Calculated properties

IrCuAl (Imma) / MS-PBEl (remark: doubtful: it includes the strain energy of another functional's geometry) / enthalpy of formation: -0.23 eV atom⁻¹
ScBiS (P4/nmm) / DFT-PBEsol / enthalpy of formation: -0.95 eV atom⁻¹
YTiH6 (Fm-3m) / SCAN+rVV10 (remark: doubtful: it includes the strain energy of another functional's geometry) / enthalpy of formation: -0.10 eV atom⁻¹
K2SnI6 (P21/c) / DFT-PBEsol / enthalpy of formation: -1.05 eV atom⁻¹